DFT results

| crystal | theory | remark | interstitial C Em ∥ [11̄0] [eV] | interstitial C Em ∥ [114̄] [eV] |
|---|---|---|---|---|
| C grain boundary diffusion along the Σ9 (221)[11̄0] symmetric tilt boundary in fcc Rh | RPBE | the same calculation in r2SCAN missed its lab check | 0.46 | 1.66 |